At the LAK on r2SCAN geometries level, an In atom (bonded to 5 O and 1 H; to 5 O without the defect; 1.96 Å from the defect) at interstitial H (charge -1; as H on metal; nearest metals In at 1.8 Å, In at 2.0 Å, Ga at 2.7 Å, Zn at 2.7 Å and Zn at 3.0 Å) in amorphous InGaZnO4 (remark: such values missed their lab check, which had only other elements; a learned potential made the glass; usually not the lowest form at this charge; includes a lasting rearrangement of the glass) shows a quadrupole coupling C_Q of ¹¹⁵In of 144 MHz.
At the r2SCAN+rVV10 level, Ru_4 on the (101) surface of α-cristobalite SiO2 bearing 4.9 F atoms per nm² (lowest-energy structure lying parallel to the surface) (remark: the flat form may be barely stable, or a saddle) shows a shortest Ru-Ru distance within the cluster of 2.21 Å, a shortest distance to a surface Si atom of 2.31 Å, a net Bader charge on the cluster of 0.35 e, a net Hirshfeld spin moment on the cluster of 0.0 μB and an adhesion energy against the free cluster frozen in this shape (positive if bound) of 1.36 eV.
According to r2SCAN+rVV10, rutile TiO2 with 4 In for Ti and 2 O vacancies in 8 formula units (lowest arrangement found, stress-free, space group Imma, the ideal rutile cell's axes a ≤ b) (remark: this method missed its lab check; the rutile cell is probably only metastable; undoped rutile TiO2 comes out much too soft) has a soft-mode frequency along a of 150 cm-1, a soft-mode frequency along b of 150 cm-1, a soft-mode frequency along c of 94 cm-1, a soft-mode share of the ionic permittivity along a of 0.19, a soft-mode share of the ionic permittivity along b of 0.19 and a soft-mode share of the ionic permittivity along c of 0.18.
According to optB88-vdW//rev-vdW-DF2, atomic I adsorbed on Si-terminated ZrSi2(021) (axes c < a < b) (remark: the same calculation in rev-vdW-DF2 missed its lab check) has an adsorption energy (negative if bound) of -2.98 eV and a formation energy (against HI(g) and H2(g)) of -1.90 eV.
At the ωB97M-V//ωB97X-D3(BJ) level, gaseous MoF (name: molybdenum monofluoride) (remark: a ground state's spin is unsure) shows a Mo 5s share of the extra electron's orbital in the relaxed anion of 86 %, a share of the extra electron's orbital in the relaxed anion that lies outside the free atoms' occupied shells of 10 % and a root-mean-square radius of the extra electron's orbital in the relaxed anion of 2.7 Å.
At the LDA level, neodymium-doped HfO2 in the polar Pca2_1 phase, Nd on 6.25% of cation sites with compensating V_O on 1.56% of O sites ((001) film, εxx = εyy = -2%, single SQS cell (Hf30Nd2O63)) (remark: not checked against measurements) shows a mean static permittivity (at fixed strain) of 20.8, a static permittivity normal to the film (at fixed strain) of 22.3, a mean optical permittivity of 5.15, a static permittivity along the long axis a (at fixed strain) of 18.2, a static permittivity along b (at fixed strain) of 21.8 and a static permittivity along the polar axis c (at fixed strain) of 22.3.
According to harmonic transition-state theory on rev-vdW-DF2, CH2CH* + O* -> C2H2* + OH* on Ni (111) (remark: this method missed its lab check on barriers) has a log10 of the forward rate constant in s⁻¹ (200 °C, per site at unit coverages) of 3.9, a log10 of the forward rate constant in s⁻¹ (300 °C, per site at unit coverages) of 5.6, a log10 of the forward rate constant in s⁻¹ (400 °C, per site at unit coverages) of 6.7 and a log10 of the backward rate constant in s⁻¹ (300 °C, per site at unit coverages) of 1.4.
At the rev-vdW-DF2//r2SCAN+rVV10 level, tricarbonyl(trimethylenemethane)ruthenium adsorbed on a full inhibitor layer of C6H6 (bound by C6H6 → C6H6*; 2.5 per nm²), less one molecule per cell, on clean Ru(0001) (1.57 nm² surface unit cell) (remark: not checked against measurements) shows a molecular adsorption energy (negative if bound) of -3.50 eV.
At the r2SCAN + harmonic transition-state theory level, a-ZrO2/a-Al2O3 interface with a nearby oxygen vacancy (0.1 Å into the amorphous Al2O3 from interface 1, total charge +2, reaction: H in the O vacancy + H on a nearby anion → the vacancy + H2) (remark: one path at one site in one model; only H's modes are counted, with one too many at the saddle; no tunnelling; not checked against measurements) shows a kinetic isotope effect on the forward rate, hydrogen over deuterium (at 125 °C) of 1.7, a kinetic isotope effect on the forward rate, hydrogen over deuterium (at 400 °C) of 1.4, a kinetic isotope effect on the reverse rate, hydrogen over deuterium (at 125 °C) of 1.3 and a kinetic isotope effect on the reverse rate, hydrogen over deuterium (at 400 °C) of 1.3.
According to transition-state theory on CCSD(T)//PBE0-D3(BJ), the gas-phase reaction MgCp2 + HF → MgCpF + CpH (remark: not checked against measurements; the reactants first form a complex; the barrier from the reactants' complex may be much higher) has a log10 of the rate per molecule in s⁻¹ under 100 Pa of the co-reactant (200 °C) of 5.0, a log10 of the rate per molecule in s⁻¹ under 100 Pa of the co-reactant (300 °C) of 4.7 and a log10 of the rate per molecule in s⁻¹ under 100 Pa of the co-reactant (400 °C) of 4.5.
At the r2SCAN+rVV10 level, a single Cu atom adsorbed on a pseudomorphic Ag bilayer on W(110) (remark: this method missed its lab check on metal adatoms; a lower site may have been missed; the added element's arrangement is assumed) shows an adsorption energy from the free atom (negative if bound) of -2.956 eV.
According to ωB97M-V without VV10//ωB97X-D3(BJ), gaseous Ga(CF3)3 (name: tris(trifluoromethyl)gallium) (remark: not checked against measurements) has a mean static electronic polarizability of 10.8 Å³.
At the GGA-PBEsol level, the point defect In_Co in α-cobalt metal (remark: the same calculation in RPBE missed its lab check) shows a relaxation volume of 8.2 Å³, a slope of the formation energy with tensile biaxial strain in the (001) plane of -171 meV/% and a slope of the formation energy with tensile strain under uniaxial stress along [100] of -50 meV/%.
At the PBE0-D3(BJ) level, the gas-phase reaction [AlH2Me]2 → 2 AlH2Me (remark: not checked against measurements) shows a dissociation enthalpy at 298 K of 154.7 kJ/mol and a reaction entropy at 298 K and 1 bar of 159 J/(mol K).
According to r2SCAN + Landauer transport, the Σ11 (113)[1-10] symmetric tilt grain boundary in CsCl-type IrAl (remark: this method missed its lab check on pure metals' clean boundaries; may not be converged) has a specific resistance of 9.09 fΩ m², a mean electron reflection probability of 74.0 % and a Landauer conductance per area of 0.08137 ×10¹⁵ S/m².
According to HSE, an O vacancy with 2 Al in place of 2 Hf beside it near the interface of amorphous HfO2 on amorphous In2O3 (5.4 Å into the amorphous HfO2 from interface 1) (remark: one site in one model; shallow levels aren't counted; includes a wider rearrangement of the stack) has a stable charge across the gap of amorphous In2O3 of 0.00 e.
At the r2SCAN on r2SCAN+rVV10 geometries level, the reaction Si-N + H2O → Si-OH + H-N of one molecule with one Si-N bond in amorphous Si4O5N2 (mean over 3 typical bonds) (remark: the same calculation in r2SCAN+rVV10 missed its lab check on reaction energies; a learned potential made the glass; at some sites the attacked bond doesn't fully break) shows a reaction energy (from the free gas and the empty glass, negative if favourable) of 0.67 eV.
At the DD-PBE0 on HSE06 geometries level, the point defect N_i in 4H-carborundum (4H polytype, charge +2, spin 1/2, about Cs symmetry, nucleus: Si with 4 C at 1.84 to 1.90 Å, 2.67 Å from the atom with the most spin) (remark: the isotropic part lacks core polarization) shows an isotropic ²⁹Si hyperfine coupling a of -34.4 MHz and an axial ²⁹Si hyperfine coupling b (A∥ = a + 2b) of -13.4 MHz.
At the DD-RSH-CAM level, the point defect Li_i in rutile tin(IV) oxide [P42/mnm, #136] shows a distance from the Li atom to its nearest neighbour, O (charge +1) of 1.84 Å.
At the ωB97M-V/SMD//B3LYP-D4 level, Si–C bond cleavage in the SiC or SiCO cluster model Si(OH)3-CH2SiH3 by F⁻ in aqueous solution (no further explicit waters, etchant at 1 mol/L, associative path) (remark: this method missed its lab check; B3LYP-D4 and ωB97M-V disagree, so the saddle may be misplaced; with so few waters the separated reactants lie too high, so the etchant seems too reactive) shows a Gibbs energy barrier at 25 °C (largest rise from the reactants or any minimum reached first) of 85.4 kJ/mol, a log10 of the Eyring rate per bond in s⁻¹ (25 °C, 1 mol/L of etchant) of -2.2 and a log10 of the second-order Eyring rate constant per bond in L mol⁻¹ s⁻¹ (25 °C, dilute limit) of 3.7.
At the r2SCAN+rVV10 level, a cluster of 4 Co atoms on TiN(111) where the next N layer is replaced in full by F (remark: an idealized termination; this method missed its lab check; reactions weren't searched for, so a lower one may exist) shows an energy of a form that breaks surface bonds, relative to the lowest intact form of -2.35 eV.
According to a collision-limit estimate on r2SCAN-D4//PBE0-D3(BJ) with Lindemann falloff, the gas-phase reaction Al(N(CH3)2)(CH3)2 → Al(CH3N)(CH3)2 + CH3 (remark: not checked against measurements) has a log10 of an upper bound on the rate constant in s⁻¹ (300 °C, in 100 Pa of N2) of -10.0.
According to GGA-PBEsol, AlPPt5 [P4/mmm, #123] (geometry optimized at the r²SCAN level) has a mean Fermi velocity of 7.05 ×10⁵ m/s.
According to r2SCAN on HSE06 geometries, the point defect Al_Si in hafnon (hafnium(IV) silicate) (charge 0, spin 1/2, about Cs symmetry, nucleus: Hf with 8 O at 2.09 to 2.35 Å, 2.35 Å from the atom with the most spin) (remark: a lower, rearranged state exists; the isotropic part lacks core polarization) has an isotropic ¹⁷⁷Hf hyperfine coupling a of -9.27 MHz and an axial ¹⁷⁷Hf hyperfine coupling b (A∥ = a + 2b) of -0.50 MHz.